First-principles data

As measured, Ca10O(PO4)6 (voelckerite (apatite group)) has a refractive index of 1.633 (at 589 nm). r²SCAN shifted to the HSE06 gap gives calcium oxyapatite (Ca10O(PO4)6) an ordinary index no at 589 nm (E ⊥ c) of 1.68 and a n (E ∥ c, λ = 589 nm) of 1.69.